Simulation summary

| Crystal | System | Method | Remark | Mean initial-state O 1s binding-energy shift (relative to the same atoms without the defect) [eV] |
|---|---|---|---|---|
| amorphous In-Ga oxide (In:Ga = 1:2) | 12 O atoms (those within 4 Å of the defect) at an O vacancy (charge +2; the missing O was bonded to 1 In and 2 Ga; nearest metals In at 2.1 Å, Ga at 2.2 Å, Ga at 2.4 Å, Ga at 3.0 Å and Ga at 3.7 Å) | r²SCAN | not checked against measurements; a learned potential made the glass; includes a lasting rearrangement of the glass; without the cell's charged background, about 0.2 eV higher per unit of positive charge | 0.29 |
| amorphous indium zinc oxide with an atomic In:Zn ratio of 2:1 | 10 non-hydroxyl O atoms (those within 4 Å of the defect) at interstitial H (charge +1; as a hydroxyl; nearest metals In at 2.6 Å, Zn at 2.6 Å, In at 2.7 Å, In at 2.7 Å and In at 3.0 Å) | r²SCAN | not checked against measurements; a learned potential made the glass; includes a lasting rearrangement of the glass; without the cell's charged background, about 0.2 eV higher per unit of positive charge | -0.10 |